Simulation summary

a single W adatom on Cu(111) with Sb in a quarter of its top layer; transition-state theory on r²SCAN+rVV10 (remark: not checked against measurements; the adatom is metastable, as it's lower once it enters or rearranges the surface; functionals disagree on its spin; the added element's arrangement is assumed); rate constant k_hop(25 °C) per path, easiest direction 440000 s⁻¹; rate constant k_hop(100 °C) per path, easiest direction 1.1e+07 s⁻¹; rate constant k_hop(250 °C) per path, easiest direction 4.3e+08 s⁻¹; rate constant k_hop(400 °C) per path, easiest direction 3.3e+09 s⁻¹
isolated Mg atom on a single MoSe₂ layer; transition-state theory on r²SCAN+rVV10 (remark: this method missed its lab check on barriers; only a scale, as the barrier is under 3 kT); rate constant k_hop(100 °C) per path, easiest direction 2.3e+11 s⁻¹; rate constant k_hop(250 °C) per path, easiest direction 5.3e+11 s⁻¹; rate constant k_hop(400 °C) per path, easiest direction 8.3e+11 s⁻¹
isolated Ir adatom on a 1T-HfSe₂ monolayer; transition-state theory on HSE06//r²SCAN+rVV10 (remark: the same calculation in r2SCAN+rVV10 missed its lab check on barriers; the prefactor is assumed, and may be tenfold off); rate constant k_hop(25 °C) per path, easiest direction 3.5e+06 s⁻¹; rate constant k_hop(100 °C) per path, easiest direction 7.8e+07 s⁻¹; rate constant k_hop(250 °C) per path, easiest direction 3e+09 s⁻¹; rate constant k_hop(400 °C) per path, easiest direction 2.4e+10 s⁻¹
single Pt atom adsorbed on Rh(110); transition-state theory on r²SCAN+rVV10 with PBEsol's prefactor (remark: this method missed its lab check on barriers; the slab's magnetism may be an artefact); rate constant k_hop(25 °C) per path, easiest direction 0.18 s⁻¹; rate constant k_hop(100 °C) per path, easiest direction 70 s⁻¹; rate constant k_hop(250 °C) per path, easiest direction 64000 s⁻¹; rate constant k_hop(400 °C) per path, easiest direction 2.8e+06 s⁻¹